Relaxed structures from a DFT study of interstitial Co in InAl3P4 (P-43m)

They can include metastable forms and reference structures, such as a clean host or a free molecule. Learned potentials proposed many of the starting structures, and made any amorphous part.

A periodic cell (Al18CoIn6P24, charge +1, atomic moments summing to 1.8 μB), relaxed in r2SCAN with forces of up to 0.16 eV/Å left:
49
Lattice="-5.5794 -5.5794 5.5794 -5.5794 5.5794 5.5794 -5.5794 0 -11.1589" pbc="T T T"
P -7.033 1.425 -7.043
In -5.484 0.003 -5.676
Al -8.36 -2.813 -5.632
Al -8.356 2.76 -5.589
P -9.768 -4.173 -4.17
P -6.985 -1.405 -4.17
P -9.704 1.437 -4.15
Co -8.132 -3.015 -3.025
Al -11.208 -2.819 -2.827
Al -8.341 0.036 -2.819
Al -2.763 -0.02 -2.814
Al -11.15 2.766 -2.82
Al -5.572 2.762 -2.807
P -9.652 -1.519 -1.512
P -4.083 -1.475 -1.474
P -12.592 1.431 -1.469
P -7.009 1.438 -1.458
P -9.663 4.074 -1.496
P -6.984 -4.171 -1.399
Al -8.332 -2.817 0.041
In -11.132 -0.029 -0.029
In -5.551 -0.036 -0.028
Al -8.338 2.767 -0.01
P -9.694 -4.15 1.447
P -12.588 -1.478 1.423
P -7.007 -1.461 1.448
P -9.683 1.427 1.429
P -4.106 1.425 1.425
P -7.012 4.102 1.438
Al -5.564 -2.818 2.766
Al -13.919 -0.044 2.757
Al -8.339 -0.01 2.773
Al -2.777 -0.019 2.762
Al -5.558 2.749 2.76
Al -11.096 2.767 2.775
P -7.013 -4.149 4.102
P -9.657 -1.504 4.076
P -4.107 -1.478 4.088
P -7.011 1.433 4.108
P -4.077 4.076 4.077
In -5.556 -0.032 5.546
In -5.59 5.471 5.48
Al -8.344 -2.827 5.562
In -11.055 -0.102 5.588
Al -8.343 2.761 5.559
P -7.032 -1.46 7.001
P -9.681 1.438 7.015
P -7.021 4.104 7.019
Al -8.348 -0.011 8.345

A periodic cell (Al18CoIn6P24, atomic moments summing to 1.1 μB), relaxed in r2SCAN with forces of up to 0.12 eV/Å left:
49
Lattice="-5.5794 -5.5794 5.5794 -5.5794 5.5794 5.5794 -5.5794 0 -11.1589" pbc="T T T"
P -7.037 -1.458 -9.698
P -9.704 -1.46 -7.029
P -7.052 1.448 -7.028
P -9.697 4.115 -7.04
Al -8.364 -2.788 -5.568
In -5.53 0.021 -5.629
Al -8.38 2.779 -5.566
P -7.009 -1.416 -4.165
P -9.739 -4.131 -4.124
P -9.708 1.441 -4.112
Al -11.197 -2.789 -2.8
Co -8.34 -2.789 -2.801
Al -5.605 -2.783 -2.786
Al -13.949 0.005 -2.785
Al -8.356 -0.024 -2.789
Al -2.798 0.002 -2.793
Al -11.16 2.782 -2.787
Al -5.595 2.779 -2.789
P -9.732 -1.478 -1.451
P -4.128 -1.459 -1.46
P -9.687 4.116 -1.476
P -7.03 -4.157 -1.413
P -7.042 1.446 -1.447
P -12.619 1.454 -1.448
Al -8.35 -2.781 0.012
In -11.175 0.005 0.019
In -5.577 -0.002 -0.005
Al -8.376 2.786 -0.001
P -9.702 -4.118 1.456
P -12.619 -1.462 1.454
P -7.031 -1.439 1.46
P -9.716 1.464 1.464
P -4.124 1.452 1.454
P -7.043 4.123 1.456
Al -5.583 -2.784 2.792
Al -13.934 0.011 2.777
Al -8.373 0.01 2.788
Al -2.797 -0.006 2.793
Al -5.581 2.786 2.786
P -7.043 -4.121 4.117
P -9.701 -1.465 4.108
P -7.035 1.457 4.126
Al -8.374 -2.792 5.577
In -11.117 -0.031 5.607
In -5.577 0 5.577
Al -8.369 2.794 5.576
In -5.6 5.56 5.554
P -7.051 -1.442 7.022
P -9.698 1.468 7.042

A periodic cell (Al36CoIn12P48, charge +1, atomic moments summing to 1.8 μB), relaxed in r2SCAN:
97
Lattice="5.5794 11.1589 5.5794 5.5794 5.5794 -11.1589 -5.5794 11.1589 -5.5794" pbc="T T T"
P 1.448 15.268 -12.601
Al 2.783 8.374 -11.154
In -0.003 11.169 -11.161
Al 2.793 13.938 -11.157
In -0.004 16.743 -11.161
Al 2.768 19.549 -11.102
P 4.129 9.707 -9.707
P 1.458 12.616 -9.7
P -1.453 15.281 -9.71
P 4.124 15.283 -9.707
P 1.453 18.18 -9.691
P 4.136 20.868 -9.695
Al 5.548 8.373 -8.356
Al 2.781 11.149 -8.373
Al -0.002 13.948 -8.376
Al 5.59 13.953 -8.372
Al 2.798 16.733 -8.363
Al 0.008 19.535 -8.372
Al 5.584 19.528 -8.36
Al 2.791 22.31 -8.36
Al 5.581 25.1 -8.372
P 4.106 12.634 -7.062
P 4.112 7.033 -7.034
P 1.451 9.702 -7.034
P 6.999 9.723 -6.989
P -1.455 12.614 -7.043
P 1.456 15.274 -7.034
P 7.033 15.287 -7.031
P 4.122 18.195 -7.038
P 1.454 20.86 -7.03
P 7.032 20.866 -7.029
P 4.118 23.779 -7.041
In 0.002 5.591 -5.585
Al 2.783 8.37 -5.581
In -0.001 11.164 -5.584
Al -2.777 13.954 -5.607
Al 2.792 13.953 -5.573
Al 8.371 13.952 -5.582
In 5.581 16.748 -5.577
In 0.049 16.82 -5.647
Al 2.798 19.532 -5.579
In 5.525 11.24 -5.542
P -1.398 15.315 -4.165
P 1.463 7.035 -4.121
P -1.44 9.689 -4.134
P 4.13 9.699 -4.132
P -4.134 12.579 -4.134
P 1.468 12.603 -4.128
P 7.052 12.624 -4.113
P 4.13 15.282 -4.128
P 9.706 15.286 -4.121
P 1.468 18.202 -4.11
P 7.038 18.199 -4.119
P 4.126 20.866 -4.127
Al 0.006 2.795 -2.797
Al 2.789 5.567 -2.798
Al 0.005 8.358 -2.789
Al -2.8 11.085 -2.802
Al 2.801 11.155 -2.787
Co -2.773 13.955 -2.794
Al 0.058 13.974 -2.814
Al 5.581 13.953 -2.784
Al -2.779 16.748 -2.791
Al 2.801 16.731 -2.79
Al 8.362 16.736 -2.791
Al -0.002 19.529 -2.789
Al 5.577 19.53 -2.793
Al 2.789 22.316 -2.796
P 1.454 4.127 -1.45
P -1.461 7.036 -1.464
P 4.1 7.056 -1.478
P 1.46 9.702 -1.461
P -1.457 12.61 -1.458
P 4.124 12.617 -1.458
P 7.034 15.285 -1.455
P -1.456 18.193 -1.456
P 4.119 18.2 -1.463
P 1.46 20.863 -1.454
P 1.466 15.289 -1.444
In -0.003 5.587 -0.003
Al 2.79 8.373 0.008
In 0.043 11.141 0.034
In 5.584 11.167 0.001
Al 8.367 13.949 -0.003
Al 2.803 13.951 0.004
In 0.004 16.745 0.003
Al 2.788 19.52 0.001
P 1.461 7.027 1.459
P 4.13 9.705 1.452
P 1.468 12.625 1.464
P 7.04 12.619 1.458
P 4.135 15.288 1.45
P 1.463 18.192 1.462
Al 2.79 11.151 2.787
Al 2.792 16.726 2.789
P 4.104 12.638 4.103
In 5.521 11.141 5.519

A periodic cell (Al36CoIn12P48, charge -1), relaxed in r2SCAN with forces of up to 0.25 eV/Å left:
97
Lattice="5.5794 11.1589 5.5794 5.5794 5.5794 -11.1589 -5.5794 11.1589 -5.5794" pbc="T T T"
P 1.401 18.19 -15.3
Al 0.02 13.964 -13.948
P 1.479 15.308 -12.637
P 4.13 18.195 -12.562
Al 2.804 8.367 -11.162
In 0.013 11.166 -11.173
Al -2.779 13.951 -11.157
Al 2.792 13.963 -11.178
In 0.015 16.741 -11.177
Al 2.81 19.515 -11.153
P 4.127 9.712 -9.713
P 1.468 12.617 -9.715
P 7.032 12.619 -9.701
P -1.445 15.289 -9.71
P 4.139 15.285 -9.72
P 1.453 18.197 -9.7
P 4.134 20.875 -9.703
Al 2.803 5.575 -8.372
Al 0.009 8.369 -8.374
Al 5.583 8.354 -8.39
Al -2.772 11.155 -8.375
Al 2.794 11.154 -8.379
Al 0.003 13.939 -8.382
Al 5.576 13.946 -8.378
Al 2.802 16.736 -8.391
Al 5.587 19.527 -8.383
Al 2.799 22.318 -8.372
P 7.075 9.666 -7.071
P -1.453 12.619 -7.052
P 1.482 15.265 -7.063
P 4.118 7.04 -7.037
P 1.457 9.705 -7.037
P 4.131 12.607 -7.045
P 7.036 15.278 -7.038
P 4.126 18.199 -7.049
P 1.457 20.865 -7.038
P 7.045 20.857 -7.044
P 4.127 23.784 -7.045
In 0.004 5.582 -5.588
Al -2.774 8.367 -5.58
Al 2.793 8.367 -5.584
In 5.608 11.136 -5.614
In -0.006 11.173 -5.58
Al 2.795 13.934 -5.582
Al 8.375 13.946 -5.577
In 0.034 16.722 -5.617
In 5.586 16.744 -5.587
Al 2.795 19.528 -5.585
Al -2.76 13.929 -5.536
P 1.465 7.03 -4.13
P -1.448 9.704 -4.133
P 4.139 9.705 -4.142
P 1.462 12.617 -4.128
P 7.039 12.608 -4.129
P 4.131 15.281 -4.135
P 9.711 15.28 -4.131
P -1.438 15.355 -4.144
P 1.469 18.188 -4.134
P 7.047 18.194 -4.125
P 4.14 20.862 -4.141
Co -2.538 13.722 -3.051
Al 0.017 2.796 -2.783
Al 2.789 5.566 -2.784
Al 0 8.365 -2.807
Al 5.579 8.367 -2.796
Al -2.762 11.214 -2.82
Al 2.795 11.157 -2.811
Al -0.048 13.929 -2.819
Al 5.582 13.943 -2.798
Al -2.771 16.733 -2.809
Al 2.784 16.72 -2.791
Al 0.007 19.514 -2.8
P -1.454 7.039 -1.466
P 4.127 7.033 -1.464
P 1.481 9.68 -1.477
P 4.119 12.617 -1.467
P 1.438 15.268 -1.477
P 7.041 15.277 -1.462
P -1.458 18.202 -1.458
P 4.126 18.191 -1.473
P 1.474 20.843 -1.478
P 1.476 4.109 -1.441
In 0.015 5.576 -0.011
Al 2.798 8.354 0
In 0.033 11.142 -0.03
In 5.582 11.167 -0.004
Al 2.781 13.956 -0.015
In 0.008 16.737 -0.017
In 0.017 22.299 -0.029
P 4.131 9.701 1.449
P 1.469 12.611 1.45
P 4.133 15.277 1.445
P 7.046 12.614 1.456
P 1.463 18.195 1.452
Al 2.793 11.154 2.786
Al 2.801 16.735 2.779
P 4.126 12.614 4.109

A periodic cell (Al36CoIn12P48, atomic moments summing to 1.1 μB), relaxed in r2SCAN with forces of up to 0.18 eV/Å left:
97
Lattice="5.5794 11.1589 5.5794 5.5794 5.5794 -11.1589 -5.5794 11.1589 -5.5794" pbc="T T T"
P 1.391 18.177 -15.267
Al 0.014 13.952 -13.949
P 1.466 15.289 -12.624
P 4.123 23.793 -12.609
P 4.106 18.173 -12.542
Al 2.795 8.368 -11.161
In 0.01 11.167 -11.172
Al -2.781 13.951 -11.16
Al 2.788 13.952 -11.169
In 0.012 16.744 -11.172
Al 2.803 19.527 -11.113
P 4.119 9.72 -9.716
P 1.464 12.614 -9.706
P 7.025 12.628 -9.698
P -1.447 15.289 -9.712
P 4.138 15.292 -9.729
P 1.445 18.197 -9.687
P 4.137 20.881 -9.693
Al 2.798 5.577 -8.372
Al 0.006 8.366 -8.374
Al 5.542 8.369 -8.381
Al -2.778 11.158 -8.379
Al 2.786 11.153 -8.372
Al -0.003 13.941 -8.386
Al 5.573 13.957 -8.37
Al 2.807 16.739 -8.39
Al 5.584 19.527 -8.371
Al 2.793 22.318 -8.362
P 7.075 9.664 -7.069
P 1.492 15.253 -7.071
P 4.11 7.039 -7.03
P 1.453 9.701 -7.034
P -1.458 12.622 -7.043
P 4.126 12.61 -7.045
P 7.034 15.285 -7.036
P 4.121 18.199 -7.043
P 1.453 20.862 -7.033
P 7.042 20.858 -7.04
P 4.124 23.782 -7.044
In 0.088 16.758 -5.66
In 0.007 5.582 -5.589
Al 2.788 8.368 -5.576
In 0 11.169 -5.584
In 5.604 11.159 -5.601
Al 2.801 13.936 -5.575
Al -2.754 13.952 -5.556
Al 8.372 13.959 -5.574
In 5.583 16.746 -5.583
Al 2.799 19.536 -5.58
P -1.426 15.391 -4.156
P 1.466 7.028 -4.123
P -1.436 9.686 -4.144
P 4.14 9.709 -4.144
P 1.458 12.615 -4.123
P 7.046 12.615 -4.124
P 4.132 15.279 -4.132
P 9.72 15.29 -4.128
P 1.474 18.189 -4.125
P 7.044 18.194 -4.124
P 4.141 20.868 -4.134
Co -2.533 13.7 -3.044
Al 0.012 2.794 -2.793
Al 2.789 5.562 -2.788
Al 0.004 8.354 -2.798
Al 5.572 8.374 -2.789
Al -2.755 11.14 -2.82
Al 2.802 11.157 -2.804
Al -0.027 13.945 -2.822
Al 5.586 13.947 -2.794
Al 2.791 16.716 -2.79
Al 0.003 19.519 -2.802
P -1.461 7.037 -1.464
P 4.12 7.03 -1.461
P 1.488 9.676 -1.479
P 4.122 12.619 -1.468
P 1.436 15.268 -1.468
P 7.044 15.28 -1.461
P 4.124 18.188 -1.471
P 1.477 20.842 -1.479
P 1.466 4.11 -1.439
In 0 22.287 -0.057
In 0.008 5.584 -0.008
Al 2.802 8.357 0.008
In 0.073 11.127 -0.003
In 5.583 11.169 -0.004
Al 2.792 13.953 -0.012
In 0.005 16.742 -0.01
Al 2.799 19.514 -0.005
P 4.134 15.281 1.444
P 4.132 9.707 1.451
P 1.474 12.622 1.458
P 7.046 12.618 1.455
P 1.463 18.192 1.455
Al 2.803 5.611 2.779
Al 2.794 11.155 2.789
Al 2.797 16.73 2.781
P 4.124 12.623 4.108

A periodic cell (Al36CoIn12P48, charge +2, atomic moments summing to 2.5 μB), relaxed in r2SCAN:
97
Lattice="5.5794 11.1589 5.5794 5.5794 5.5794 -11.1589 -5.5794 11.1589 -5.5794" pbc="T T T"
P 1.45 18.19 -15.285
P 1.441 15.268 -12.601
In -0.005 11.163 -11.159
Al 2.787 13.933 -11.16
In -0.008 16.739 -11.16
Al 2.795 19.526 -11.072
P 4.109 9.72 -9.719
P 1.455 12.615 -9.702
P -1.455 15.283 -9.71
P 4.105 15.283 -9.703
P 1.445 18.179 -9.688
P 4.139 20.873 -9.69
Al 5.489 8.371 -8.372
Al 2.771 11.153 -8.37
Al -0.003 13.949 -8.385
Al 5.584 13.965 -8.367
Al 2.791 16.738 -8.355
Al 0.008 19.53 -8.356
Al 5.581 19.527 -8.353
Al 2.792 22.311 -8.352
Al 5.579 25.091 -8.368
P -1.45 12.608 -7.054
P 4.118 12.621 -7.06
P 4.102 7.028 -7.028
P 1.449 9.703 -7.035
P 7.027 9.709 -7.026
P 1.456 15.261 -7.033
P 7.033 15.29 -7.031
P 4.118 18.195 -7.035
P 1.454 20.86 -7.027
P 7.03 20.865 -7.031
P 4.118 23.777 -7.035
Al -2.794 13.951 -5.667
In -0.001 5.584 -5.584
Al 2.772 8.369 -5.581
In -0.001 11.16 -5.587
Al 2.804 13.95 -5.573
Al 8.369 13.964 -5.578
In 5.58 16.749 -5.577
In 0.067 16.811 -5.642
Al 2.795 19.531 -5.579
Al 8.351 19.529 -5.579
In 5.519 11.231 -5.516
P 1.457 7.035 -4.123
P -1.443 9.689 -4.138
P 4.128 9.681 -4.125
P 1.474 12.599 -4.135
P 7.059 12.62 -4.115
P -1.442 15.29 -4.132
P 4.133 15.282 -4.128
P 9.704 15.286 -4.105
P 1.466 18.2 -4.1
P 7.034 18.198 -4.12
P 4.125 20.859 -4.128
Al 2.789 5.574 -2.807
Al -0.002 8.354 -2.791
Al -2.79 11.072 -2.789
Al 2.807 11.158 -2.788
Al 0.091 13.946 -2.786
Co -2.787 13.964 -2.794
Al 5.58 13.952 -2.786
Al 2.809 16.732 -2.788
Al 8.349 16.736 -2.788
Al 0.002 19.543 -2.791
Al 5.576 19.528 -2.792
Al 2.791 22.315 -2.809
P 1.44 4.14 -1.469
P -1.465 7.035 -1.465
P 4.1 7.041 -1.462
P 1.458 9.702 -1.474
P -1.45 12.606 -1.452
P 4.125 12.616 -1.461
P 7.031 15.279 -1.454
P 4.124 18.198 -1.461
P 1.475 20.864 -1.455
P 1.472 15.294 -1.441
P -1.443 18.214 -1.444
In -0.009 5.59 -0.008
Al 2.793 8.384 0.005
In 5.584 11.169 -0.001
Al 2.807 13.948 0.002
Al 8.367 13.949 -0.002
In 0.007 16.745 0.005
Al 2.79 19.511 0.001
In 0.065 11.106 0.063
P 1.444 7.052 1.444
P 4.13 9.711 1.452
P 1.466 12.631 1.465
P 7.039 12.618 1.455
P 4.129 15.286 1.451
P 1.461 18.191 1.462
Al 2.792 5.669 2.79
Al 2.793 11.153 2.792
Al 5.58 13.949 2.773
Al 2.788 16.725 2.788
P 4.114 12.637 4.115
In 5.514 11.105 5.514

A periodic cell (Al18CoIn6P24, charge +1, atomic moments summing to 1.9 μB), relaxed in r2SCAN with forces of up to 0.12 eV/Å left:
49
Lattice="-5.5794 -5.5794 5.5794 -5.5794 5.5794 5.5794 -5.5794 0 -11.1589" pbc="T T T"
Al -8.369 0.033 -8.346
P -9.667 -1.463 -7.036
P -7.012 1.457 -7.023
P -9.7 4.131 -7.012
In -11.138 -5.471 -5.581
In -5.557 0.016 -5.551
Al -8.303 2.807 -5.564
Al -8.349 -2.776 -5.548
Co -11.101 2.802 -5.459
P -9.681 -4.103 -4.089
P -12.608 -1.453 -4.088
P -7.018 -1.439 -4.111
P -9.688 1.487 -4.105
P -12.598 4.114 -4.118
Al -11.137 -2.773 -2.757
Al -5.575 -2.776 -2.767
Al -13.925 0.027 -2.783
Al -8.332 -0.002 -2.757
Al -2.787 0.017 -2.775
Al -11.147 2.797 -2.7
P -7.026 -4.105 -1.432
P -9.688 -1.434 -1.436
P -4.119 -1.436 -1.444
P -12.611 1.45 -1.414
P -7.029 1.482 -1.443
P -9.685 4.148 -1.428
Al -8.356 -2.77 0.022
In -11.128 0.011 0.031
In -5.582 0.01 0.003
Al -8.357 2.805 0.022
P -9.69 -4.102 1.474
P -12.595 -1.429 1.479
P -7.025 -1.427 1.478
P -9.69 1.483 1.48
P -4.12 1.461 1.462
P -7.03 4.148 1.473
Al -11.143 -2.772 2.805
Al -5.577 -2.772 2.796
Al -13.93 0.015 2.817
Al -8.38 0.008 2.798
Al -5.574 2.806 2.769
P -7.045 -4.09 4.132
P -9.694 -1.436 4.148
P -7.017 1.484 4.151
Al -8.371 -2.769 5.6
In -5.58 -0.074 5.57
In -11.159 0.01 5.589
Al -8.41 2.801 5.597
P -9.707 1.456 7.058

A periodic cell (Al36CoIn12P48, charge -1), relaxed in r2SCAN with forces of up to 0.18 eV/Å left:
97
Lattice="5.5794 11.1589 5.5794 5.5794 5.5794 -11.1589 -5.5794 11.1589 -5.5794" pbc="T T T"
Al -0.002 13.958 -13.942
P 4.121 12.622 -12.61
P 1.455 15.294 -12.61
P 4.118 23.781 -12.613
Al 2.795 8.378 -11.159
Al 2.772 13.943 -11.151
Al -2.777 13.963 -11.168
Al 2.795 19.532 -11.163
In 0 11.182 -11.146
In 0.026 16.767 -11.136
P -1.452 15.293 -9.775
P 4.129 9.715 -9.705
P 1.436 12.636 -9.681
P 7.055 12.635 -9.68
P 4.123 15.285 -9.708
P 1.481 18.216 -9.681
P 4.134 20.868 -9.715
Al 2.795 5.575 -8.359
Al -0.001 8.378 -8.362
Al 5.585 8.363 -8.386
Al 2.772 11.16 -8.377
Al 5.573 13.952 -8.364
Al 2.796 16.732 -8.358
Al 8.367 16.731 -8.362
Al 5.584 19.533 -8.369
Al 2.796 22.31 -8.371
Al -2.772 11.146 -8.35
Al -0.043 13.972 -8.341
Co -2.469 14.242 -8.07
P 4.119 23.77 -7.05
P 4.129 7.041 -7.035
P 1.463 9.7 -7.027
P 7.03 9.704 -7.036
P -1.451 12.548 -7.024
P 4.11 12.618 -7.04
P 1.463 15.289 -7.033
P 7.024 15.286 -7.026
P 4.126 18.202 -7.038
P 9.686 18.191 -7.038
P 1.458 20.875 -7.025
P 7.03 20.87 -7.03
In 0.016 5.592 -5.564
Al -2.783 8.378 -5.579
Al 2.788 8.354 -5.572
In 0.03 11.176 -5.555
In 5.575 11.166 -5.584
Al -2.762 13.968 -5.623
Al 2.79 13.963 -5.581
Al 8.368 13.953 -5.574
In -0.012 16.733 -5.592
In 5.587 16.76 -5.568
Al 2.791 19.529 -5.578
P 1.478 7.023 -4.099
P -1.446 9.704 -4.121
P 4.129 9.702 -4.124
P -4.105 12.635 -4.143
P 1.48 12.633 -4.1
P 7.037 12.615 -4.119
P -1.454 15.289 -4.119
P 4.132 15.289 -4.125
P 9.707 15.291 -4.129
P 1.456 18.195 -4.123
P 7.048 18.208 -4.108
P 4.128 20.857 -4.135
Al -0.015 2.803 -2.777
Al 2.818 5.534 -2.764
Al -2.782 5.576 -2.783
Al 0.005 8.357 -2.792
Al 5.582 8.377 -2.774
Al -2.797 11.161 -2.808
Al 2.797 11.151 -2.781
Al -0.003 13.963 -2.791
Al 5.577 13.952 -2.787
Al -2.781 16.73 -2.785
Al 2.79 16.739 -2.791
Al 0.001 19.528 -2.788
P 1.39 4.126 -1.454
P 4.123 7.052 -1.457
P -1.461 12.62 -1.47
P 4.126 12.614 -1.453
P 7.022 15.285 -1.46
P 4.122 18.195 -1.457
P 1.443 20.855 -1.451
P 1.455 9.702 -1.449
P 1.455 15.289 -1.449
In 0.011 0.021 0
In 0.023 5.605 0.02
Al 2.804 8.376 0.003
In -0.005 11.167 -0.005
In 5.609 11.193 0.029
Al 2.791 13.952 -0.001
In 0.012 16.761 0.005
P 4.117 15.288 1.443
P 4.134 9.716 1.457
P 1.46 12.615 1.459
P 7.077 12.656 1.5
P 1.469 18.209 1.471

A periodic cell (Al36CoIn12P48, charge -1), relaxed in r2SCAN with forces of up to 0.18 eV/Å left:
97
Lattice="5.5794 11.1589 5.5794 5.5794 5.5794 -11.1589 -5.5794 11.1589 -5.5794" pbc="T T T"
Al 0.002 13.952 -13.94
Al 2.792 22.307 -13.936
P 1.46 15.293 -12.61
P 4.114 18.202 -12.609
Al 2.79 8.383 -11.167
Al -2.77 13.955 -11.165
Al 2.794 13.952 -11.159
In 0.035 16.779 -11.142
Al 2.823 19.555 -11.11
P 4.189 20.926 -9.8
P 4.134 9.709 -9.708
P 1.46 12.617 -9.704
P -1.44 15.297 -9.71
P 4.132 15.281 -9.715
P 7.024 18.21 -9.689
P 1.489 18.226 -9.647
Al 2.799 5.574 -8.367
Al 5.589 8.379 -8.362
Al 2.794 11.159 -8.373
Al 0.003 13.952 -8.371
Al 5.579 13.953 -8.366
Al 2.801 16.725 -8.357
Al 5.527 19.559 -8.38
Al 2.827 22.263 -8.378
Al 8.371 22.308 -8.365
Co 3.027 19.766 -8.305
P 4.127 7.04 -7.04
P 1.454 9.71 -7.037
P 7.04 9.696 -7.02
P -1.46 12.618 -7.045
P 4.122 12.616 -7.035
P 1.445 15.275 -7.029
P 7.049 15.28 -7.04
P 4.111 18.16 -7.043
P 1.415 20.853 -7.04
P 7.032 20.86 -7.043
P 4.119 23.778 -7.047
In -0.001 5.589 -5.589
Al -2.773 8.384 -5.586
Al 2.794 8.374 -5.584
In 0.014 11.182 -5.58
In 5.599 11.169 -5.571
Al -2.788 13.949 -5.579
Al 8.369 13.938 -5.575
Al 2.796 13.957 -5.578
In 0.005 16.751 -5.577
In 5.605 16.76 -5.588
Al 2.803 19.539 -5.639
In 5.579 22.323 -5.598
P 1.463 7.037 -4.125
P -1.438 9.716 -4.133
P 4.125 9.707 -4.137
P -4.117 12.616 -4.117
P 1.469 12.626 -4.112
P 7.057 12.606 -4.105
P -1.453 15.283 -4.126
P 4.143 15.292 -4.137
P 9.713 15.285 -4.131
P 1.473 18.209 -4.145
P 7.057 18.208 -4.114
P 4.126 20.865 -4.146
Al -0.001 2.792 -2.79
Al 2.793 5.572 -2.789
Al 0.007 8.373 -2.792
Al 5.572 8.377 -2.779
Al -2.776 11.159 -2.784
Al 2.798 11.152 -2.789
Al 5.588 13.944 -2.803
Al -0.003 13.951 -2.779
Al 2.794 16.741 -2.817
Al 0.009 19.532 -2.817
Al 5.579 19.541 -2.805
Al 2.8 22.309 -2.803
P 1.451 4.126 -1.453
P -1.455 7.042 -1.463
P 4.111 7.03 -1.458
P 1.456 9.705 -1.452
P 4.12 12.629 -1.466
P 1.471 15.291 -1.469
P 7.037 15.283 -1.456
P -1.455 18.216 -1.477
P 4.123 18.203 -1.475
P 1.458 20.866 -1.464
In 0.005 0.01 -0.007
In 0.008 5.598 0.004
Al 2.798 8.372 0.001
In 0.004 11.18 0.005
In 5.604 11.188 -0.011
Al 2.777 13.946 0.004
In 0.055 16.8 -0.031
P 4.14 9.721 1.436
P 4.128 15.286 1.447
P 1.468 7.043 1.468
P 7.055 12.634 1.464
P 1.49 18.224 1.469
Al 2.785 11.16 2.773
P 4.116 12.619 4.115

A periodic cell (Al18CoIn6P24, charge -1), relaxed in r2SCAN:
49
Lattice="-5.5794 -5.5794 5.5794 -5.5794 5.5794 5.5794 -5.5794 0 -11.1589" pbc="T T T"
Al -8.366 -0.003 -8.355
P -9.698 -1.462 -7.02
P -7.032 1.472 -7.047
In -11.157 0.004 -5.579
In -5.564 0.015 -5.607
Al -8.365 2.783 -5.57
Al -8.371 -2.788 -5.528
P -9.726 -4.147 -4.143
P -12.607 -1.454 -4.118
P -7.023 -1.423 -4.146
P -9.705 1.452 -4.119
Al -11.117 -2.788 -2.798
Co -8.333 -2.823 -2.789
Al -5.639 -2.79 -2.788
Al -13.936 0.006 -2.779
Al -8.368 -0.032 -2.794
Al -2.81 0.004 -2.799
Al -11.156 2.784 -2.779
Al -5.59 2.783 -2.796
P -4.144 -1.46 -1.47
P -9.718 -1.441 -1.452
P -7.041 1.45 -1.458
P -9.692 4.13 -1.471
P -7.016 -4.158 -1.42
P -12.623 1.47 -1.44
Al -8.365 -2.789 -0.045
In -11.172 0.007 0.018
In -5.581 0.003 -0.005
Al -8.382 2.784 -0.007
P -9.7 -4.107 1.443
P -7.042 -1.457 1.441
P -12.627 -1.453 1.466
P -9.717 1.473 1.466
P -4.117 1.454 1.459
P -7.05 4.109 1.467
Al -5.582 -2.778 2.789
Al -13.945 0.037 2.788
Al -8.379 0.001 2.774
Al -5.584 2.778 2.791
P -7.042 -4.123 4.11
P -9.692 -1.473 4.115
P -7.048 1.453 4.123
P -4.116 4.109 4.113
Al -8.357 -2.791 5.583
In -11.139 -0.034 5.6
Al -8.387 2.794 5.573
In -5.596 5.555 5.562
P -9.699 1.459 7.046
P -7.047 4.109 7.043

A periodic cell (Al36CoIn12P48, atomic moments summing to 1.1 μB), relaxed in r2SCAN:
97
Lattice="5.5794 11.1589 5.5794 5.5794 5.5794 -11.1589 -5.5794 11.1589 -5.5794" pbc="T T T"
Al 2.792 16.725 -13.943
P 1.437 15.281 -12.619
P 4.116 18.198 -12.618
In 5.575 11.174 -11.154
Al 2.789 13.947 -11.192
In -0.001 16.746 -11.158
In 5.576 22.322 -11.16
In 5.586 5.595 -11.146
In 0.012 11.178 -11.146
Al 2.788 19.516 -11.148
P 4.147 15.289 -9.799
P 4.132 9.685 -9.724
P 1.488 12.641 -9.661
P 7.022 12.621 -9.682
P -1.465 15.285 -9.719
P 1.462 18.177 -9.687
P 4.125 20.86 -9.704
P 7.033 23.774 -9.7
Al 5.579 8.365 -8.367
Al 2.79 11.099 -8.37
Al -0.042 13.951 -8.367
Al 5.57 13.985 -8.356
Al 2.809 16.716 -8.367
Al 0.001 19.521 -8.368
Al 5.576 19.535 -8.358
Al 2.794 22.309 -8.362
Al 5.572 25.106 -8.372
Co 3.102 14.269 -8.038
P 4.113 7.038 -7.044
P 1.435 9.684 -7.028
P 7.042 9.694 -7.033
P 4.096 12.539 -7.032
P -1.483 12.601 -7.043
P 1.371 15.268 -7.012
P 7.041 15.286 -7.026
P 4.115 18.199 -7.04
P 1.451 20.861 -7.032
P 7.031 20.865 -7.024
P 4.121 23.772 -7.035
In 0.011 5.596 -5.572
Al -2.792 8.372 -5.574
Al 2.789 8.367 -5.579
In 0.008 11.179 -5.582
Al -2.79 13.952 -5.585
Al 2.821 13.989 -5.553
Al 8.375 13.952 -5.58
In 5.572 16.739 -5.585
Al 2.794 19.534 -5.58
Al 8.368 19.517 -5.583
In 5.622 11.152 -5.547
In -0.001 16.797 -5.538
P 1.465 7.047 -4.104
P -1.45 9.712 -4.132
P 4.127 9.703 -4.127
P -4.105 12.622 -4.109
P 1.469 12.625 -4.123
P 7.051 12.63 -4.105
P -1.448 15.286 -4.134
P 4.141 15.299 -4.098
P 9.707 15.285 -4.128
P 1.481 18.211 -4.095
P 7.034 18.195 -4.122
P 4.132 20.864 -4.129
Al 0.002 2.788 -2.791
Al 2.79 5.569 -2.786
Al -0.01 8.375 -2.787
Al 2.787 11.157 -2.795
Al 0.003 13.945 -2.797
Al 5.58 13.954 -2.777
Al 2.795 16.73 -2.769
Al 8.364 16.731 -2.793
Al -0.002 19.534 -2.781
Al 5.572 19.517 -2.789
Al 2.779 22.301 -2.794
P 1.447 4.128 -1.451
P -1.467 7.023 -1.478
P 4.111 7.043 -1.459
P 1.449 9.706 -1.45
P 4.116 12.616 -1.46
P 1.448 15.278 -1.451
P -1.463 18.195 -1.462
P 7.034 15.284 -1.447
P 4.117 18.198 -1.448
P 1.446 20.865 -1.444
Al 2.774 8.364 0.01
In 0.058 11.227 -0.005
In 5.573 11.162 0
Al 8.366 13.947 -0.002
Al 2.799 13.957 0.001
P 4.135 15.288 1.449
P 4.123 9.697 1.451
P 1.485 12.636 1.486
P 7.036 12.613 1.455
Al 2.786 5.575 2.787
Al 2.803 11.145 2.799
Al 2.783 16.723 2.781
P 4.126 12.614 4.12
